Simulation summary

- a free-standing (001) film of 6 cation layers cut from polar orthorhombic (Pca21) ZrO2, polar axis c, at +1.5% biaxial strain, with 1 × (OH⁻ added on the positive face and H⁺ added on the negative face) per 27 Å² cell: LDA on r2SCAN+rVV10 geometries (remark: not checked against measurements; rough, as the bare film leaves this phase) energy change from the bare film (per pair of charges put on the faces, taking up H2O, negative if favorable) -0.993 eV
- a free-standing (100) film of 8 cation layers cut from tetragonal (P42/nmc) HfO2, indexed on a 3.6 × 3.6 × 5.2 Å cell, with 1 H2O taken up on each face per 37 Å² cell: r2SCAN+rVV10 (remark: this method missed its lab check; it may have no barrier to the lower form; rough, as the bare film leaves this phase; only metastable) energy change from the bare film (per H2O taken up, negative if favorable) -1.607 eV
- a free-standing (001) film of 6 cation layers cut from polar orthorhombic (Pca21) Hf0.5Zr0.5O2, polar axis c, Hf and Zr in alternate planes, with 3 H2O taken up on each face and 1 × (H⁺ taken off on the positive face and H⁺ added on the negative face) per 26 Å² cell: PBEsol on r2SCAN+rVV10 geometries (remark: not checked against measurements; rough, as the bare film leaves this phase) energy change from the bare film (per cell, taking up H2O, negative if favorable) -7.289 eV